First-principles data

Q: What does r²SCAN give for a (130)-oriented surface of Hf3AuN [Cmcm, no. 63]?
A: The E_vac − EF is 3.90 eV.

Q: What does the study of adsorption in HSE06+D4 (starting from r2SCAN+rVV10's structures) give for a (112)-oriented surface of ZnBeTe2 [P-4m2, no. 115]?
A: The energy of adsorption of CO from the D4-corrected HSE06 hybrid functional is -0.88 eV.

Q: What does r2SCAN+U give for the (10-11) surface of ilmenite-type ZnTiO3 [R-3] (on: cation) (remark: with the NH3 split)?
A: The energy change upon NH3 adsorption on a metal or metalloid ion is -1.41 eV.

Task: estimate the r2SCAN+rVV10 result for Ca3Ga3TaSi2O14 [P321].
Answer: ΔEf -2.96 eV/atom